DFT results

LAK on r2SCAN geometries run on amorphous indium zinc oxide with an atomic In:Zn ratio of 2:1, In atom (bonded to 4 O; 3.10 Å from the defect) at interstitial H (charge -1; as H on metal; nearest metals Zn at 1.7 Å, In at 2.0 Å, Zn at 2.5 Å, In at 3.1 Å and In at 3.3 Å) (remark: such values missed their lab check, which had only other elements; a learned potential made the glass; usually not the lowest form at this charge; includes a lasting rearrangement of the glass) finished: ¹¹⁵In quadrupole coupling C_Q (eQV_zz/h) = 231 MHz
r2SCAN run on amorphous In-Zn oxide (In:Zn = 5:1), In atom (bonded to 6 O at 2.12 to 2.25 Å), defect-free, quenched sample 4 (remark: such values missed their lab check, which had only other elements; a learned potential made the glass) finished: ¹¹⁵In quadrupole coupling C_Q (eQV_zz/h) = 150 MHz, electric field gradient asymmetry parameter = 0.69